Zr2CuGe4 (Amm2) by r²SCAN => mass density 7.26 g/cm^3, decomposition energy (negative if stable) 227 meV atom⁻¹, atomization energy per atom 4.73 eV atom⁻¹, DOS at the Fermi level 0.42 per eV per atom
Th2S3-type Ti2O3 (Pnma) by r2SCAN+DMFT at 600 K => relative DMFT spectral weight of the magnetic ions at the poorer gap edge (taken as 0 for no gap or a gap set by a wide band) 0.00 %
BaAg2MnV2O8 (P-3), double counting: following, bands: pbesol, kelvin: 600 by PBEsol+DMFT at 600 K with no U on the anions, paramagnetic => DMFT gap in the paramagnetic phase 2.3 eV, maximum persistent local magnetic moment along one axis in the paramagnetic state (DMFT) 4.71 μB, maximum DMFT instantaneous local moment √⟨m_z²⟩ 4.74 μB
Hf2CoCuSn2 (P3m1) by r²SCAN => total magnetic moment per atom 0.00 μB/atom